DFT results

When C7GeSi8 (Pm, no. 6) is calculated with PET-MAD-S 1.6 (machine-learned potential), the bulk modulus B is 192 GPa. When the (10-11) surface of TiO2 (P6222) (7.8 Å film) is calculated with LAK, the electron affinity χ is 4.31 eV. When TiO2 (phase not stated) is measured, the electron affinity is 3.9 eV.